Calculated properties

According to r2SCAN+rVV10, the reaction H* + H* → H2(g) (recombinative desorption) at two neighbouring rebonded atoms at a step's foot (Si-H and Si-H) on H-covered Si(001)-2×1 with rebonded SB steps (4.73 nm² cell) has a transition-state interatomic distance of the H–H bond made in the reaction of 0.79 Å, a TS bond length of the shorter of the two Si–H bonds that are cleaved of 2.31 Å, a transition-state interatomic distance of the Si–H bond broken in the reaction, larger of two values of 2.31 Å and a minimum possible magnitude of the imaginary frequency at the saddle point of 303 cm-1.
According to r2SCAN+rVV10, the reaction H* + H* → H2(g) (recombinative desorption) at the two atoms of one dimer (Si-H and Ge-H) on otherwise clean silicon (001)-(2×1) surface (lateral cell area of 2.36 nm²) (remark: other bonds change too; the surface rearranged as it relaxed) has a transition-state interatomic distance of the H–H bond made in the reaction of 1.05 Å, a TS bond length of the Si–H bond that is cleaved of 1.63 Å, a TS bond length of the Ge–H bond that is cleaved of 2.07 Å and a minimum possible magnitude of the imaginary frequency at the saddle point of 958 cm-1.
According to r2SCAN+rVV10, the reaction SiH3* + H* → SiH2* + H2(g) (elimination from an adsorbed fragment; the group's H leaves with the other site's H) at the two atoms of one dimer (Ge-SiH3 and Ge-H) on 2×1-reconstructed Ge(001), otherwise H-terminated (lateral cell area of 2.56 nm²) has a transition-state interatomic distance of the H–H bond made in the reaction of 0.77 Å, a TS bond length of the Si–H bond that is cleaved of 2.49 Å, a TS bond length of the Ge–H bond that is cleaved of 2.56 Å and a minimum possible magnitude of the imaginary frequency at the saddle point of 182 cm-1.